Simulation summary

formula, symmetry, case, method, remark, result
hydroxyl-terminated wurtzite ZnO(0001) with bridging OH at a surface density of 5.6 nm⁻², -, "surface Zn atom (bonded to 3 O, and to N of the adsorbate; 1.1 Å below the adsorbate-free surface's top heavy atom) beside the adsorbed product of the step O-H* + Hf(NMe2)4 → O-Hf(NMe2)3* + HNMe2, coverage 0.92 per nm²", r2SCAN ΔSCF on r2SCAN+rVV10 geometries, "its lab check passed, but had no case like this; the slab has an unscreened polarization field; the slab's own field lowers the top's lines by roughly 0.2 eV against the substrate's; its calibration, in a metal, may not carry over; the product may have lower forms", "core-level Zn 2p3/2 binding energy (from the vacuum level of the adsorbate-free surface, calibrated to one measured line) 1024.24 eV"
F_O defect in a-In-Ga-Zn-O with a cation ratio of In:Ga:Zn = 2:1:2, -, "at an O site originally bonded to Zn at 2.03 Å, Zn at 2.08 Å, In at 2.11 Å, In at 2.25 Å", DD-PBE0, a learned potential made the glass; not checked against measurements; one site in one model; includes a lasting rearrangement of the glass, transition level below conduction band (+1/-1) -0.41 eV
"pyridine adsorbed on hydroxylated monoclinic HfO2(-111), with 2.3 terminal OH and 2.3 bridging OH per nm²", -, "coverage 0.76 per nm², intact", RPBE-D3//r2SCAN+rVV10, not checked against measurements, adsorption energy (negative if bound) -1.24 eV
single Rh atom on suspended 1H-MoS2 monolayer with a nearest opposite-face pair of S vacancies at 4% biaxial tension, -, -, rev-vdW-DF2 on r2SCAN+rVV10 geometries, the same calculation in r2SCAN+rVV10 missed its lab check, "binding energy (at its deepest site, against the free atom, positive if bound) 5.39 eV; energy relative to an adatom on the pristine sheet (at its deepest site) -1.83 eV"
"dried a-SiO2 with strained, exposed Si sites and 1.4 free OH/nm²", -, "reaction BuSH → SBu* + H* (by S-H scission, opening one of the surface's Si-O bonds; BuSH = butanethiol), 1.45 nm² cell", optB88-vdW//r2SCAN+rVV10, not checked against measurements; one patch of a glass that a learned potential made; the slab has a lower form, reaction energy (from the separated reactants to the adsorbed products) -2.08 eV
"Y/Ta co-substituted Pca2₁ ZrO2 (Y on 12.5% of cation sites, Ta on 12.5% of cation sites)", -, "stress-free, one quasi-random Zr24Y4Ta4O64 cell, lowest unconstrained path found for polarization reversal in 32 formula units", r2SCAN+rVV10, -, volume per cation site (at the transition state) 34.42 Å³; calculated band gap (at the transition state) 4.23 eV
RuAl, Pm-3m, Mg replacing Al (Mg_Al), LAK + defect scattering theory, not checked against measurements, residual resistivity in the dilute limit 0.419 μΩ cm per at.%
W(110)/w-Al0.67Sc0.33N(0001)/W(110) capacitor in short circuit, -, "8 cation planes thick, ordered alloy with zigzag chains of the rarer cation, bcc W strained to fit the film, abrupt single-domain model", TASK on r2SCAN+rVV10 geometries, the same calculation in HSE06 missed its lab check, electron barrier (interface that the polarization points away from) 1.32 eV; electron barrier (interface that the polarization points toward) 1.87 eV; hole barrier (interface that the polarization points away from) 2.67 eV; hole barrier (interface that the polarization points toward) 2.12 eV
surface reaction Al(N(CH3)2)(CH3)2(ads) → Al(CH3)2(ads) + N(CH3)2(ads) on the Al termination of Al3Ti(110), -, -, r2SCAN+rVV10//rev-vdW-DF2, "the same calculation in rev-vdW-DF2 missed its lab check; only an estimate, as no saddle converged; further bonds break past the saddle", activation barrier from the adsorbed reactant 0.76 eV; energy of the transition state relative to the gas-phase reactant -1.14 eV
O-site N in amorphous Ga-Zn mixed oxide ([Ga]:[Zn] = 1:5), -, "at an O site originally bonded to Zn at 1.85 Å, Zn at 1.94 Å, Zn at 2.02 Å, Zn at 2.44 Å", HISS, "a learned potential made the glass; not checked against measurements, and a related check on crystals missed; one site in one model; includes a lasting rearrangement of the glass", transition level below conduction band (+1/-1) 1.22 eV; transition level above valence band (+1/-1) 2.23 eV
Σ29 (423)[11-2] symmetric tilt grain boundary in diamond-cubic C, -, -, PBEsol, "from thin grains and few k-points, so it can be tenths of an eV off", calculated band gap 4.26 eV
decomposition of surface-bound CH3CHC to surface-bound CH2CHC and hydrogen adatom on Ru(10-15), -, -, optB88-vdW//rev-vdW-DF2, not checked against measurements, reaction energy (each species adsorbed separately) -0.55 eV